| Crystal | Space group | System | Theory | Remark | Result |
|---|---|---|---|---|---|
| protonolysis reaction In(OH)F$_2$(g) + H$_2$O(g) → In(OH)$_2$F(g) + HF(g) | - | - | r²SCAN-D4//ωB97X-D3(BJ) | - | reaction enthalpy at 298 K 23.5 kJ/mol |
| Mo(PhEt)2 adsorbed on Mo(321) precovered with 5.4 CO per nm² | - | 1.67 nm² cell, PhEt: ethylbenzene | optB88-vdW//rev-vdW-DF2 | the same calculation in rev-vdW-DF2 missed its lab check on clean surfaces; an adsorbate's ring lies on the surface, and has nearly left its metal | adsorption energy (negative if bound) -4.32 eV; change in adsorption energy from the clean surface (positive if weaker) 1.21 eV |
| a-InGaZnO (In:Ga:Zn = 2:1:1) | - | O atom (bonded to 2 In and 1 Ga; 2.39 Å from the defect) at an O vacancy (charge +2; the missing O was bonded to 2 Ga and 1 Zn; nearest metals Ga at 1.8 Å, Zn at 1.9 Å, Ga at 2.7 Å, Ga at 2.7 Å and Ga at 3.4 Å) | r²SCAN | such values missed their lab check; a learned potential made the glass | quadrupole coupling C_Q of ¹⁷O 4.99 MHz; field-gradient asymmetry η 0.61 |
| amorphous indium zinc oxide with an atomic In:Zn ratio of 5:1 | - | O atom (neighbours Zn at 1.97 Å (which has 4 O), In at 2.07 Å (6 O), In at 2.14 Å (5 O); 2.97 Å from the defect) at interstitial H (charge -1; as H on metal; nearest metals In at 1.8 Å, In at 1.9 Å, In at 3.0 Å, In at 3.5 Å and Zn at 3.6 Å) | HSE06 on r²SCAN geometries | such values missed their lab check; a learned potential made the glass; usually not the lowest form at this charge | quadrupole coupling C_Q of ¹⁷O 3.06 MHz; field-gradient asymmetry η 0.14 |
| α-cristobalite SiO$_2$(101) surface with 4.9 single silanols/nm² | - | etch step (*O)3Si(SH) + H2O(g) → (*O)2Si(OH)(SH) + *OH (H2O breaking the Si-O back bond), 1.63 nm² cell | RPBE//r²SCAN+rVV10 | r2SCAN+rVV10 missed its lab check on barriers | activation barrier (from the adsorbed state) 2.08 eV |
| reaction Si2H6* → 2 SiH3* on Ni-terminated δ-Ni2Si(100) (axes b < a < c) precovered with 2.9 CH2CHCH2 per nm² | - | 1.05 nm² cell | harmonic transition-state theory on r²SCAN+rVV10//rev-vdW-DF2 | the same calculation in rev-vdW-DF2 missed its lab check on clean surfaces' barriers; the layer rearranges into a higher form than its reference, and a lower one may exist; it may split as it lands; only an estimate, as no saddle converged | log10 of the forward rate constant in s⁻¹ (200 °C) 5.6; log10 of the forward rate constant in s⁻¹ (300 °C) 7.0; log10 of the forward rate constant in s⁻¹ (400 °C) 7.9 |
| the reaction WCl5* + Si* → WCl4* + SiCl* on Si-terminated tetragonal WSi2(112) precovered with 14.5 Si per nm² | - | 1.24 nm² cell | harmonic transition-state theory on optB88-vdW//rev-vdW-DF2 | the same calculation in rev-vdW-DF2 missed its lab check on clean surfaces' barriers; the surface itself rearranges; an adsorbed state may be short-lived; the layer rearranges into a lower form than its reference; the barrier may be too high, as the path starts above the reactants' lowest state; the search may have missed a lower arrangement of the layer; the path may rise further; only an estimate, as no saddle converged; further bonds break past the saddle | log10 of the backward rate constant in s⁻¹ (300 °C, per site at unit coverages) -8.8 |
| gas-phase abstraction Si(CH3)3(N(CH3)2) + F → Si(CH2)(CH3)2(N(CH3)2) + HF | - | - | collision theory for hard spheres 5 Å across | not checked against measurements; no saddle was found, and the real rate may be far lower | log10 of an upper bound on the rate constant in cm³ molecule⁻¹ s⁻¹ (100 °C, high-pressure limit) -9.3; log10 of an upper bound on the rate constant in cm³ molecule⁻¹ s⁻¹ (200 °C, high-pressure limit) -9.2; log10 of an upper bound on the rate constant in cm³ molecule⁻¹ s⁻¹ (300 °C, high-pressure limit) -9.2; log10 of an upper bound on the rate constant in cm³ molecule⁻¹ s⁻¹ (400 °C, high-pressure limit) -9.1 |
| N-on-O substitutional defect near the amorphous SiO$_2$/amorphous InGaZnO$_4$ heterointerface | - | 0.8 Å into the amorphous InGaZnO4 from interface 1, at a site bonded to 1 Ga + 1 In + 1 Si | r²SCAN | one site in one model; includes a wider rearrangement of the stack; the same calculation in HSE06 missed its lab check | effective correlation energy U (charge 0) 0.68 eV |
| CH$_3$C(CH)N(ads) → CH$_3$CN(ads) + CH(ads) on NiSi(010) (Ni–Si termination, axis order b < a < c) | - | - | r²SCAN+rVV10//rev-vdW-DF2 | the same calculation in rev-vdW-DF2 missed its lab check; the barrier may be too low, as DFT didn't follow the whole path | activation barrier from the adsorbed reactant 1.32 eV |
| protonolysis reaction NiClF(g) + HF(g) → NiF$_2$(g) + HCl(g) | - | - | collision-limit rate theory on r²SCAN-D4//ωB97X-D3(BJ) | the same calculation in ωB97M-V missed its lab check on rates; no saddle was found, and the real rate may be far lower | log10 of an upper bound on the rate constant in cm³ molecule⁻¹ s⁻¹ (100 °C, high-pressure limit) -16.5; log10 of an upper bound on the rate constant in cm³ molecule⁻¹ s⁻¹ (200 °C, high-pressure limit) -14.9; log10 of an upper bound on the rate constant in cm³ molecule⁻¹ s⁻¹ (300 °C, high-pressure limit) -13.9; log10 of an upper bound on the rate constant in cm³ molecule⁻¹ s⁻¹ (400 °C, high-pressure limit) -13.2 |
| amorphous In-Zn oxide (In:Zn = 1:3) | - | Zn atom (bonded to 4 O; 3.58 Å from the defect) at an O vacancy with one H 2.2 Å away (charge -1; as H on metal; the missing O was bonded to 1 In and 3 Zn; the metals nearest to the vacant site are Zn at 1.6 Å, In at 1.9 Å, Zn at 2.1 Å, Zn at 2.2 Å and Zn at 3.2 Å) | r²SCAN | not checked against measurements; a learned potential made the glass; the structure isn't a minimum in HSE06; it may ionize in a larger cell; metals trap two of the electrons, and in HSE06 such forms are almost never as stable as charge +1; without the cell's charged background, about 0.2 eV higher per unit of positive charge; with the core hole its sign may differ | initial-state Zn 1s binding-energy shift (relative to its element's mean in the defect-free film) -0.16 eV; initial-state Zn 1s binding-energy shift (relative to the same atom without the defect) -0.06 eV |
| bare Pt(111) | - | ordered monolayer of the phosphonic acid C11H26NO3P (R-PO(OH)2 → RPO3H* + ½ H2, R = 11-aminoundecyl) | BEEF-vdW on rev-vdW-DF2 geometries | not checked against measurements; a small difference, which magnifies errors; at one density or more, includes a rearrangement of the surface | reaction energy per added molecule (on going from 4.28 to 5.00 per nm², negative if favourable) 0.7 eV |
| a-InGaZnO (In:Ga:Zn = 2:1:3) | - | O atom (neighbours Ga at 1.88 Å (which has 4 O), Zn at 2.00 Å (4 O), In at 2.14 Å (5 O), In at 2.38 Å (6 O)), defect-free, quenched sample 7 | r²SCAN | not checked against measurements; a learned potential made the glass | initial-state O 1s binding-energy shift (relative to its element's mean in the defect-free film) 0.28 eV |
| H-terminated Si(110) (apart from the reaction site) | - | band of the symmetric C-H stretch of CH3 bonded to Ga (mixed with the symmetric C-H stretch of CH3 bonded to Si; 2 modes per cell) at the reacting site after the step Ga(CH3)3(g) → Ga(CH3)2* + CH3* (at two bonded surface atoms (bare Si and bare Si)), 1.3 nm² cell | rev-vdW-DF2 | not checked against measurements; the product may have lower forms | infrared intensity (per cell, field normal to the surface) 8.0 km/mol |
| amorphous In-Zn oxide (In:Zn = 1:2) | - | Zn atom (bonded to 3 O and 1 H; to 5 O without the defect; 1.71 Å from the defect) at an O vacancy holding one H (charge -1; as H on metal; the missing O was bonded to 1 In and 3 Zn; nearest metals Zn at 1.9 Å, Zn at 2.1 Å, In at 2.3 Å, Zn at 2.4 Å and Zn at 2.8 Å) | r²SCAN | such values missed their lab check; a learned potential made the glass; it may ionize in a larger cell; metals trap two of the electrons, and in HSE06 such forms are almost never as stable as charge +1 | quadrupole coupling C_Q of ⁶⁷Zn -19.0 MHz; field-gradient asymmetry η 0.61 |
| Ga$_2$O$_3$ in the amorphous state | - | O atom (bonded to 3 Ga; 2.20 Å from the defect) at an O vacancy holding two H (charge 0; as two H on metals; the missing O was bonded to 3 Ga; nearest metals Ga at 1.6 Å, Ga at 2.0 Å, Ga at 2.1 Å, Ga at 3.0 Å and Ga at 3.6 Å) | r²SCAN | not checked against measurements; a learned potential made the glass; with the core hole its sign may differ | initial-state O 1s binding-energy shift (relative to its element's mean in the defect-free film) 0.30 eV; initial-state O 1s binding-energy shift (relative to the same atom without the defect) -0.02 eV |
| amorphous indium zinc oxide with an atomic In:Zn ratio of 1:1 | - | H atom (neighbours Zn at 1.71 Å (which has 3 O), In at 1.99 Å (4 O), In at 2.13 Å (5 O); nearest O at 2.74 and 2.84 Å) at an O vacancy holding one H (charge +1; as H on metal; the missing O was bonded to 2 In and 2 Zn; nearest metals Zn at 1.9 Å, In at 2.1 Å, In at 2.2 Å, Zn at 2.3 Å and Zn at 3.0 Å) | LAK on r²SCAN geometries | such values missed their lab check, which had only other elements; a learned potential made the glass | quadrupole coupling C_Q of ²H -0.041 MHz; field-gradient asymmetry η 0.85 |
| a-InGaZnO (In:Ga:Zn = 5:1:3) | - | Ga atom (bonded to 5 O; to 4 O without the defect; 2.76 Å from the defect) at interstitial H (charge -1; as a hydroxyl; nearest metals Zn at 2.3 Å, In at 2.6 Å, Ga at 2.8 Å, In at 2.9 Å and Zn at 3.0 Å) | r²SCAN | such values missed their lab check; a learned potential made the glass; it may ionize in a larger cell; metals trap two of the electrons, and in HSE06 such forms are almost never as stable as charge +1 | quadrupole coupling C_Q of ⁷¹Ga 9.6 MHz; field-gradient asymmetry η 0.10 |
| BiSbTe$_3$ | P2/m | Ti incorporated on the Sb sublattice, an ordered alloy | G₀W₀@r²SCAN + r²SCAN+rVV10 relaxation energies | an unsure finite-size correction; spin-orbit coupling matters here, and is left out; less sure for a partly filled d or f shell; not converged with the cell's size; not checked against measurements | transition level above valence band (+1/0) 0.52 eV |
| a 4-atom Mn cluster on Ir(111) | - | unreacted with the surface | GGA-PBEsol | the same calculation in r2SCAN+rVV10 missed its lab check | energy of the heaped or upright form less the flat-lying form 1.98 eV |
| monoclinic HfO2 | P21/c | N on O's site next to Ta on Hf's site, charge -1, spin 1/2, on the O site with 4 Hf at a mean 2.20 Å, about C1 symmetry, nucleus: O with 2 Hf at 2.03 to 2.12 Å and 1 Ta at 2.09 Å, 2.09 Å from the atom with the most spin | PBEsol on HSE06 geometries | the sign means little, as η is near 1 | quadrupole coupling eQVzz/h of ¹⁷O -1.28 MHz |
| α-Al$_2$O$_3$ | - | Si incorporated on the Al sublattice, net spin 0 μB at charge -1 and 1 μB at charge -2 | HISS | it has rearranged away from the named sites; from an extrapolated curve; such barriers missed their lab check, and real ones can be far lower | Marcus capture barrier (electron capture at charge -1) 0.28 eV |
| initially bare 4H-SiC(11$\bar{2}$0) slab + 7.5 O nm⁻² | - | removal of one surface atom as SiO(g), 1.07 nm² cell | RPBE//r²SCAN+rVV10 | not checked against measurements; a rebuilt layer, which a real surface needn't reach; an upper bound | removal energy (at the easiest site found, with any ligands taken from the surface) 4.30 eV |
| Zr-O bond breaking by HF$_2$⁻(aq) in ZrO$_2$ modeled as a Zr(OH)$_3$-OZr(OH)$_3$ cluster | - | 2 further explicit waters, etchant at 1 mol/L, a path on which the metal first binds the new group | ωB97M-V/C-PCM//B3LYP-D4 | this method missed its lab check; the change with temperature is unreliable; the metal has fewer neighbors than in many solids, so may react far more easily than its film; the metal may hold too few waters; ωB97M-V's barriers on metals are below measured ones; forms with a further bridge, which can be much lower, were left out | log10 of the Eyring rate per bond in s⁻¹ (80 °C, 1 mol/L of etchant) 2.9 |
| TiSi | Pnma | interstitial I, another low site, I takes a site of Si and pushes that atom out, I next to 7 Ti and 4 Si, host Si displaced off the lattice sites, 0.10 Å from the nearest ideal Si site | r²SCAN | - | vibrational energy ħω of I in the fixed host (lowest of three modes) 19 meV; vibrational energy ħω of I in the fixed host (middle of three modes) 20 meV; vibrational energy ħω of I in the fixed host (highest of three modes) 22 meV |
| polar orthorhombic (Pca21) Hf$_{0.5}$Zr$_{0.5}$O$_2$ with Ca on 6.25% of the cation sites and compensating vacancies on 3.12% of the O sites | - | (001) film at 0% biaxial strain, one quasi-random Hf15Zr15Ca2O62 cell, uniform polarization reversal with the polar and spacer layers swapping roles | r²SCAN+rVV10 | not checked against measurements | switching barrier 57.7 meV per formula unit; energy of the reversed state relative to the start, with the dopants left in place 44.1 meV per formula unit; spontaneous polarization (half the charge switched along c) 44.7 μC/cm² |
| β-Si3N4(0001) with 6.0 NH2 and 6.0 NH per nm² | - | etch step ClF3(g) → ClF2 (near the surface, with no covalent bond to it) + F (held as an anion, near the surface but with no covalent bond to it), with none of the surface's bonds parted (the first reaction of ClF3 near the Si-N back bond (to *NH) of (*N)2(*NH)SiF), 1.50 nm² cell | r²SCAN+rVV10 | the gas has taken charge in one state, which semilocal DFT tends to put too low | zero-point correction to the reaction energy (from the separated reactants to the product) -0.04 eV |
| LaCl$_3$(s) | P63/m | etch reaction LaCl3(s) + 3 HNMe2(g) → La(NMe2)3(g) + 3 HCl(g) | ωB97M-V//r²SCAN+rVV10 | only r2SCAN+rVV10 has a lab check's verdict | overall reaction energy per atom removed 8.30 eV |
| transition state of the gas-phase reaction Hf(CH3O)3Cp + SiH(OSiH3)3 → HfH(CH3O)3 + Si(OSiH3)3(cyclo[CHCHCHCHCH]) | - | singlet path; second reactant: a molecular model of a hydride; surface modeled: silica | ωB97X-D3(BJ) | another of the model's groups binds in the highest saddle, which may lie too low | magnitude of the imaginary frequency 85 cm-1; Hf-Si distance (additional bond between the two reactants) 2.98 Å; Hf-Si Mayer bond order (additional bond between the two reactants) 0.15; Hf-O distance (additional bond between the two reactants) 2.30 Å; Hf-O Mayer bond order (additional bond between the two reactants) 0.28; C-Si distance (additional bond between the two reactants) 2.60 Å |
| amorphous indium zinc oxide with an atomic In:Zn ratio of 1:5 | - | defect-free | LAK ΔSCF on r²SCAN geometries | such values missed their lab check; a learned potential made the glass | change in the mean binding-energy difference O 1s less In 3d (relative to crystalline In2O3, mean over 6 quenched samples) -0.05 eV; change in the mean binding-energy difference O 1s less In 3d (relative to crystalline In2O3, lowest of 6 quenched samples) -0.13 eV; change in the mean binding-energy difference O 1s less In 3d (relative to crystalline In2O3, highest of 6 quenched samples) 0.04 eV; scatter (1σ) of the change in the mean binding-energy difference O 1s less In 3d (over 6 quenched samples) 0.07 eV; change in the mean binding-energy difference O 1s less Zn 2p (relative to crystalline ZnO, mean over 6 quenched samples) -0.44 eV; change in the mean binding-energy difference O 1s less Zn 2p (relative to crystalline ZnO, lowest of 6 quenched samples) -0.57 eV |
| aqueous cleavage of the Si-O bond of Si(CH=CH2)(OH)2-OSiH3 (a cluster model of a low-k film or a silane's monolayer) by water (helped by H3PO4) | - | 3 further explicit waters, etchant at 1 mol/L, associative path | r²SCAN-D4/SMD//B3LYP-D4 | this method missed its lab check | Gibbs energy of the product complex relative to the separated reactants (25 °C) 24.8 kJ/mol |